| Formula | Symmetry | System | Method | Remark | Result |
|---|---|---|---|---|---|
| Ni3PdCo2Fe6 | P2/m, monoclinic | - | HSEsol | - | density of electronic states g(E) within roughly 0.4 eV on either side of the Fermi level 0.402 states/eV per atom; spin polarisation of the electronic states near the Fermi level -50.74 %; largest local magnetic moment (spin contribution) 3.278 μ_B |
| GaCuPt2Sr | I-4m2, tetragonal | - | SevenNet-0 (machine-learned potential) | without LO-TO splitting | highest optical phonon frequency at Γ 169 1/cm |
| Sn2CaBr6 | C2/m, monoclinic | free-standing 2D crystal, N = 3 layers | HSE06 hybrid DFT | - | calculated smallest valence-to-conduction band gap at the same k-point 3.264 eV |
| Cu2NiFe | P4mm, tetragonal | (110) face, t_film = 3.5 Å | PET-OMat-S (machine-learned potential) | - | surface energy σ 2.0 J m⁻² |
| Ru2ScKO6 | Imm2, orthorhombic | (100) face, t_film = 11.3 Å | DFT (PBEsol) | doubtful: this method may have relaxed the cell to another structure than the given one | electron work function 4.3 eV |
| Si7CGe6 | R3 | neutral O interstitial, 28-atom cell | HSE06 hybrid DFT | doubtful | calculated max. energy gap near E_F 1.168 eV |
| Ti3AlN2 | P63/mmc | neutral Al vacancy, 48-atom cell | r2SCAN meta-GGA | - | average outward movement of the atoms coordinating the defect site -0.009 Å; largest host-atom relaxation distance 0.060 Å |
| BiZrSc | I4/mmm, tetragonal | Ta substituting for Zr (Ta(Zr)), 1/10 substitution | BEEF-vdW | - | density of electronic states g(E) within roughly 0.4 eV on either side of the Fermi level 0.972 states/eV per atom |
| Ga3Pt2Mg4 | C2/m, monoclinic | (100) face, t_film = 13.6 Å | HSE06 hybrid DFT | - | calculated E_gap 0.0 eV |
| Ir5VNb4 | P4/mmm, tetragonal | (110) face, t_film = 8.0 Å | rev-vdW-DF2 | - | density of electronic states g(E) within roughly 0.2 eV on either side of the Fermi level 1.095 states/eV per atom |
| Ti8CuNi2Pt | I4/mmm | - | r2SCAN meta-GGA | - | shear sound speed (polycrystalline) 2.944 km/s; elastic Debye temperature θ_D 398.1 K |
| ZnPtIrZr | I-4m2, tetragonal | - | r2SCAN meta-GGA | - | density of electronic states g(E) within roughly 0.2 eV on either side of the Fermi level 0.291 states/eV per atom; Fermi velocity averaged over the Fermi surface 7.783 10⁵ m/s |
| Ni3CoRu2 | P3m1, trigonal | - | HSE06 hybrid DFT | doubtful: the cells may be in different spin or electronic states, so their differences needn't come from the stated change | net magnetic moment μ 0.8 μB/atom |
| Ga6InP3As4 | R3m, rhombohedral | Fe substituting for Ga (Fe(Ga)) (site 1 of 6), 1/18 substitution | BEEF-vdW | doubtful: it includes the strain energy of another functional's geometry | substitution energy 1.7 eV |
| Al2Ag6La | P4/mmm, tetragonal | neutral Ag vacancy (V(Ag)) (14-fold site), supercell size: 36 atoms, reference: pure elements | optB88-vdW | doubtful: it includes the strain energy of another functional's geometry | defect formation energy 0.9 eV |
| Ga2NiRh3 | P-3m1, trigonal | (11-20) face, t_film = 6.3 Å | HSE06 hybrid DFT | doubtful | density of electronic states g(E) within roughly 0.2 eV on either side of the Fermi level 0.221 states/eV per atom |
| PdN2O6 | P2_1/c, monoclinic | - | r2SCAN+rVV10 | - | calculated E_gap 1.8 eV |
| Ga4N3P | - | slab model of the (11-20) surface, ~8 Å thick, indexed on the ordered crystal's axes, outermost P replaced by Sb | BEEF-vdW | - | calculated smallest valence-to-conduction band gap at the same k-point 0.531 eV |
| Sr2UNiO6 | Fm-3m | - | PBEsol+SOC | - | largest local magnetic moment (spin contribution) 1.413 μ_B; maximum magnitude of the site-projected orbital moment 0.182 μ_B |
| AuCo4Ru4 | I4/mmm, tetragonal | - | r2SCAN meta-GGA | - | density of electronic states g(E) within roughly 0.4 eV on either side of the Fermi level 1.260 states/eV per atom |
| VHf2C3 | P-3m1, trigonal | (10-10) face, t_film = 8.2 Å | r2SCAN meta-GGA | - | surface energy σ 3.1 J m⁻² |
| CuCo7Ta3Ti | P3m1, trigonal | neutral antisite Co on the Ta sublattice (Co(Ta)) (next to 12 Co, 3 Ta and 1 Ti), supercell size: 36 atoms, reference: pure elements | DFT (PBEsol) | - | defect formation energy 0.7 eV |
| B2 AlNi | Pm-3m, cubic | Mo substituting for Ni (Mo(Ni)), 1/16 substitution | r2SCAN meta-GGA | - | density of electronic states g(E) within roughly 0.4 eV on either side of the Fermi level 0.473 states/eV per atom |
| CaCsP | P4/nmm, tetragonal | neutral P vacancy (V(P)), supercell size: 48 atoms | DFT (PBEsol) | doubtful: the moment doesn't fit the electron count, so bands are partly filled on this k-mesh | calculated max. energy gap near E_F 0.623 eV; calculated gap between the highest occupied and lowest unoccupied levels 0.000 eV |
| ZrTe | P-6m2, hexagonal | Na substituting for Zr (Na(Zr)), doped with 6.25% sodium | vdW-DF3-opt2 | - | density of electronic states g(E) within roughly 0.4 eV on either side of the Fermi level 0.494 states/eV per atom |
| HfCaO3 | R-3, rhombohedral | (11-20) face, t_film = 11.0 Å | r2SCAN+D3(BJ)-ATM | - | ionization potential 6.4 eV |
| Fe2LaSi | R3m, rhombohedral | neutral Si vacancy (V(Si)), supercell size: 32 atoms | r2SCAN+rVV10 | - | density of electronic states g(E) within roughly 0.4 eV on either side of the Fermi level 0.722 states/eV per atom; spin polarisation of the electronic states near the Fermi level -26.89 %; largest local magnetic moment (spin contribution) 2.528 μ_B |
| UPS | P4/nmm | neutral S-on-P antisite, 24-atom cell | HSE06 hybrid DFT | - | net μ_spin per cell 18.58 μ_B; largest local magnetic moment (spin contribution) 2.153 μ_B |
| AlB2-type NbB2 | - | N substituting for B (N(B)), 1/16 substitution | r2SCAN meta-GGA | - | density of electronic states g(E) within roughly 0.4 eV on either side of the Fermi level 0.358 states/eV per atom |
| CuRhTi | I4mm, tetragonal | (110) face, t_film = 4.4 Å | r2SCAN meta-GGA | - | surface energy σ 1.9 J m⁻² |
| K2IrBr6 | C2/m | - | DFT-LDA | - | density of electronic states g(E) within roughly 0.4 eV on either side of the Fermi level 0.763 states/eV per atom; largest local magnetic moment (spin contribution) 0.000 μ_B |
| Mn3Ta2Hf | P4/mmm, tetragonal | (110) face, t_film = 6.5 Å | DFT (PBEsol) | - | electron work function 4.6 eV |